1. Au$_2$Sn in I4/mmm: DFT (r2SCAN) electronic DOS in a window of about ±0.2 eV centered on the Fermi energy 0.284 states/eV per atom, ⟨v$_F$⟩ 11.21 10⁵ m/s, polycrystalline shear modulus in the Voigt-Reuss-Hill approximation 19.27 GPa, Hill Young's modulus E$_H$ 54.20 GPa, C$_{11}$ 100.0 GPa, C$_{12}$ 78.80 GPa
2. HfPd$_5$ in Cmmm: DFT (PBEsol) electronic DOS in a window of about ±0.2 eV centered on the Fermi energy 0.452 states/eV per atom
3. Pt$_5$AuIn$_2$ in I4/mmm: hybrid DFT (HSE06) (remark: doubtful: the average over energy may be far from the value at the Fermi level itself, and can even change the other way) electronic DOS in a window of about ±0.2 eV centered on the Fermi energy 0.399 states/eV per atom
4. TaNbMo$_2$ in C2/m: optB88-vdW electronic DOS in a window of about ±0.2 eV centered on the Fermi energy 0.692 states/eV per atom, ⟨v$_F$⟩ 6.590 10⁵ m/s
5. WSnS$_2$Se$_2$ in P-6m2: BEEF-vdW (remark: doubtful: it relaxed to a cell whose proportions differ from the given one's by over 8%) electronic DOS in a window of about ±0.2 eV centered on the Fermi energy 0.322 states/eV per atom
6. V$_3$Al in P4/mmm, (100)-plane biaxial strain: -1.6%: DFT (r2SCAN) electronic DOS in a window of about ±0.2 eV centered on the Fermi energy 0.733 states/eV per atom, ⟨v$_F$⟩ 2.808 10⁵ m/s, elastic strain energy 6.231 meV per atom, avg. in-plane stress (+ = tension) -4.459 GPa
7. TiMo$_2$ in Cmmm: DFT (r2SCAN) electronic DOS in a window of about ±0.2 eV centered on the Fermi energy 1.077 states/eV per atom, orientationally averaged unscreened plasma frequency 6.287 eV, (ρλ)_avg over directions 6.686 10⁻¹⁶ Ω m²
8. CaZn$_2$In in P4/mmm, constrained to the CaAu$_2$In lattice: DFT (r2SCAN) electronic DOS in a window of about ±0.2 eV centered on the Fermi energy 0.490 states/eV per atom, ⟨v$_F$⟩ 8.343 10⁵ m/s, orientationally averaged unscreened plasma frequency 7.686 eV, Drude plasma frequency for light polarized in the basal plane 7.322 eV, Drude plasma energy ħω_p along the c axis 8.365 eV, (ρλ)_avg over directions 8.632 10⁻¹⁶ Ω m²
9. δ-WN in P-6m2, +1.8% shear strain between [1-100] and [11-20]: hybrid DFT (HSE06) electronic DOS in a window of about ±0.2 eV centered on the Fermi energy 0.426 states/eV per atom, ⟨v$_F$⟩ 8.464 10⁵ m/s, elastic strain energy 2.669 meV per atom, tangential stress 4.834 GPa
10. Mg$_3$AgCu$_2$ in P-3m1: DFT (PBEsol) electronic DOS in a window of about ±0.2 eV centered on the Fermi energy 0.305 states/eV per atom, polycrystalline shear modulus in the Voigt-Reuss-Hill approximation 32.84 GPa, Hill Young's modulus E$_H$ 86.02 GPa, C$_{11}$ 138.4 GPa, C$_{12}$ 53.68 GPa, C$_{13}$ 33.92 GPa
11. In4AlN2As3 in R3m: r2SCAN+SOC electronic DOS in a window of about ±0.2 eV centered on the Fermi energy 0.091 states/eV per atom
12. VIr3 in Pm-3m: TM electronic DOS in a window of about ±0.2 eV centered on the Fermi energy 0.515 states/eV per atom, ⟨v$_F$⟩ 4.890 10⁵ m/s
13. HfTaN in Cmmm: DFT (r2SCAN) electronic DOS in a window of about ±0.2 eV centered on the Fermi energy 0.472 states/eV per atom, orientationally averaged unscreened plasma frequency 4.781 eV, (ρλ)_avg over directions 11.59 10⁻¹⁶ Ω m²
14. PbMgBiH in P4/nmm, constrained to the BaMgBiH lattice: DFT (PBEsol) electronic DOS in a window of about ±0.2 eV centered on the Fermi energy 0.113 states/eV per atom
15. Ca$_2$Pd$_3$Sb in R-3m: PBEsol+SOC electronic DOS in a window of about ±0.2 eV centered on the Fermi energy 0.485 states/eV per atom
16. LaTaAs in P4/nmm, constrained to the LaZrAs lattice: optB88-vdW electronic DOS in a window of about ±0.2 eV centered on the Fermi energy 1.004 states/eV per atom